First-principles data

| crystal | space group | theory | calculated least direct gap [eV] |
|---|---|---|---|
| PtHfO4 (platinum hafnium oxide) | Cmmm | r2SCAN | 0.97 |